{"formula": "H-Si(100) surface (2×1, 1 H on each dimer atom)", "case": "etch step (*Si)SiBr3 + HBr(g) → *SiH + SiBr4(g) (HBr breaking the last Si-Si back bond; once the site has reacted with 2 HBr), in-plane cell area of 1.18 nm²", "xc": "r2SCAN+rVV10", "ZPE(TS) − ZPE(adsorbed reactant) [eV]": -0.05, "zero-point energy correction to the TS energy with respect to the isolated reactants [eV]": -0.03, "ZPE correction to E_ads (before reaction) [eV]": 0.02}
{"formula": "otherwise H-saturated Ge(110)", "case": "reaction SiH2Cl2(g) → SiH2Cl* + Cl* (dissociative adsorption) at two bonded surface atoms (bare Ge and bare Ge), surface supercell of 1.36 nm²", "xc": "r2SCAN+rVV10", "zero-point correction to Ea from the adsorbed state [eV]": -0.02, "ZPE correction to the transition state energy, referenced to the separated reactants [eV]": 0.00, "ΔZPE_ads before reaction [eV]": 0.01, "ZPE(product) − ZPE(separated reactants) [eV]": 0.02}
{"formula": "otherwise clean Si0.5Ge0.5(001)-(2×1) coherently strained to Si (−2.0% strain)", "case": "reaction Si2H5* → SiH(SiH3)* + H* (decomposition of an adsorbed fragment; the group's H moves to a surface Si atom that is three or more bonds from its site, and its Si atom bonds to a surface Si atom that is bonded to its site) at the two atoms of one dimer (Si-Si2H5 and Si-H), surface supercell of 2.36 nm²", "xc": "r2SCAN+rVV10", "remark": "a structure isn't fully relaxed; one random arrangement of the alloy", "zero-point energy difference between transition state and initial state [eV]": -0.05}
{"formula": "a-SiO2 (4.1 OH/nm²)", "case": "etch step (*O)2SiCl2 + HCl(g) + H2O(g) → (*O)SiCl3 + *OH + H2O(g) (HCl breaking the Si-O back bond, with H2O as the proton's relay; once the site has reacted with 1 HCl), site: Si, initial bonds: O 1.60 Å, O 1.61 Å, Cl 2.02 Å, Cl 2.04 Å, bond broken: 1.61 Å, cell area: 1.45 nm²", "xc": "r2SCAN+rVV10", "remark": "one patch of a glass that a learned potential made; one site of one small amorphous model; the surface is metastable, as it has a lower form", "ZPE(TS) − ZPE(adsorbed reactant) [eV]": 0.07, "zero-point energy correction to the TS energy with respect to the isolated reactants [eV]": 0.21, "ZPE correction to the coadsorption energy of both molecules before reaction [eV]": 0.14, "zero-point vibrational energy (ZPVE) correction to the reaction energy, with reactants and products at infinite separation [eV]": 0.12}
{"formula": "bare W(110)", "case": "reaction Cl* + H* → HCl (ligand's removal by adsorbed hydrogen; following HCl → Cl* + H*), 1.13 nm² cell", "xc": "r2SCAN+rVV10", "zero-point energy difference between transition state and initial state [eV]": -0.04, "ZPE correction to the reaction energy, with separated products as the final state [eV]": -0.03}
{"formula": "AlN(0001) surface with spectator H adatoms away from the reaction site", "case": "reaction GaCH3(g) + NH2* → NH(GaH(CH3))* (insertion in a surface bond) at a surface Al atom, H coverage of 3/4 monolayer, adjacent Al-H group, surface supercell of 1.00 nm²", "xc": "r2SCAN+rVV10", "remark": "an electron probably moves on adsorption; the surface has already gained unpaired spins; the surface rearranged as it relaxed", "zero-point correction to Ea from the adsorbed state [eV]": -0.18, "ΔZPE_ads before reaction [eV]": 0.11}
{"formula": "otherwise uncovered (10-10) surface of InN", "case": "reaction Mg(C5H5)2(g) + NH2* → NH(MgC5H5)* + C5H6(g) (exchange with a surface group; the two bonds swap partners) at a surface In atom, with an H-terminated N neighbour, 1.61 nm² supercell", "xc": "r2SCAN+rVV10", "remark": "the saddle covers only a later part of the step; the surface rearranged as it relaxed", "zero-point-energy correction to the energy barrier from the initial state of the path [eV]": -0.12, "ZPE correction to the transition state energy, referenced to the separated reactants [eV]": -0.13}
{"formula": "hydroxylated monoclinic HfO2(-111), with 2.3 terminal OH and 2.3 bridging OH per nm²", "case": "reaction O-H* + Ta(NMe2)5 → O-Ta(NMe2)4* + HNMe2 (first ligand exchange), 1.31 nm² cell", "xc": "r2SCAN+rVV10", "zero-point correction to Ea from the adsorbed state [eV]": -0.06, "ZPE correction to the transition state energy, referenced to the separated reactants [eV]": -0.07, "ΔZPE_ads before reaction [eV]": -0.01, "ZPE contribution to the overall reaction energy, with reactants and products both at infinite separation [eV]": 0.04}